- Cd2PI (space group R3m), -1.5% biaxial strain in the (0001) plane, other dimensions held: PBE+D3(BJ) (remark: without LO-TO splitting) highest Γ-point phonon frequency 309 cm^-1